Simulation summary

Formula & Space group & Functional & Result \\
\hline
orthorhombic Lu$_{2}$NpSc$_{2}$Pt$_{5}$ & Cmcm, #63 & DFT-r2SCAN & largest atom-resolved magnetic moment 3.48 μ_B; saturation magnetisation μ_0M_s 0.00 T; spin polarization ratio at the Fermi energy (absolute value) 0.0 %; FM stabilisation energy against the most favourable competing order -9 meV per magnetic atom \\
monoclinic Co$_{5}$O$_{8}$ & C2, #5 & r2SCAN+U & largest atom-resolved magnetic moment 2.45 μ_B; saturation magnetisation μ_0M_s 0.00 T; FM stabilisation energy against the most favourable competing order -7 meV per magnetic atom \\
ScCoBe & Cmcm & DFT-r2SCAN & crystal density 4.78 g/cm^3; atomisation energy per atom 4.42 eV/atom; density of states at the Fermi energy 0.58 per eV per atom \\
Al3B2P4O16(PO4) & I-4 & DD-r2SCANH & computed electronic band gap 10.99 eV \\